Simulation summary

compound; space group; functional; formation energy per atom [eV atom⁻¹]
CdNa2GeS4; I-42m; PET-MAD-S 1.6 (machine-learned potential); -0.93
Cr-Ru-Rh compound CrRu2Rh6; C2/m; MACE-MPA-0 (machine-learned potential); -0.02
lead zirconium oxide (Pb4Zr3O10); I4/mmm; PBEsol; -2.34
Ag-Mg compound Ag5Mg3; C2/m; PET-OMAD-S (machine-learned potential); -0.19